Computed values

RPBE//r²SCAN+rVV10 predicts that the reaction Hf* + 4 F* + 4 HCOOH(g) → Hf vacancy + Hf(HCOO)4(g) + 4 HF(g) at a top Hf atom (originally bonded to 6 F) on HfOF2 in amorphous form (surface unit cell of 1.39 nm²) (remark: r2SCAN+rVV10 missed its lab check on which materials etch; one site of one small amorphous model) has an overall ΔE per removed atom of 2.47 eV.
r²SCAN on r²SCAN+rVV10 geometries gives reacted NF3 (split into N (on Ta) and 3 × F (on Ta)) on bare Ta(110) (coverage 0.81 per nm²) (remark: other products may be lower) a work function Φ of the adsorbate/substrate system of 4.62 eV.
LAK on r²SCAN geometries gives an O atom (bonded to 3 Ga; 2.52 Å from the defect) at an O vacancy (charge +2; the missing O was bonded to 3 Ga; nearest metals Ga at 2.0 Å, Ga at 2.0 Å, Ga at 2.3 Å, Ga at 2.8 Å and Ga at 3.0 Å) in amorphous In-Ga oxide (In:Ga = 1:5) (remark: such values missed their lab check; a learned potential made the glass) a ¹⁷O C_Q of 5.50 MHz.
HSE06 gives a silicon dangling bond with three silicon neighbors after oxygen addition, close to the interface of HfSiO4 with Si(001) (0.6 Å inside the Si from interface 2, where its bottom (001) surface meets HfSiO4) (remark: one site in one model; the defect moves or rebonds away from this site) a total spin moment in charge state 0 of 1 Bohr magnetons, a nearest-neighbor distance of the O atom, to Si, charge state 0 of 1.554 Å, an IAO-based partial atomic charge on O at total charge 0 of -0.79 e and a peak single-atom spin from Hirshfeld population analysis, on O, in the 0 charge state of 0.30 Bohr magnetons.